[r2SCAN molecular dynamics] initially bare amorphous HfO2, then modified (O replaced by 2 F: 0.8 per nm²), recoil ejection of Hf from the surface, kick along the outward normal to the Hf atom, which has 5 Hf-O and 1 Hf-F bonds to the surface and lies 1.08 Å below the highest atom, 1.19 nm² cell at 0 K, one trajectory after a recoil of 19.77 eV, the departing fragment being the kicked atoms with any ligands that hung on them, less any that have broken away (remark: a learned potential made the glass): sphere-integrated spin magnetization of the escaping fragment at 12.97 fs = 0.00 μ_B, sphere-integrated spin magnetization of the escaping fragment at 23.71 fs = 0.00 μ_B, sphere-integrated spin magnetization of the escaping fragment at 37.94 fs = 0.00 μ_B, sphere-integrated spin magnetization of the escaping fragment at 51.05 fs = 0.00 μ_B, sphere-integrated spin magnetization of the escaping fragment at 67.38 fs = 0.00 μ_B, sphere-integrated spin magnetization of the escaping fragment at 84.94 fs = 0.00 μ_B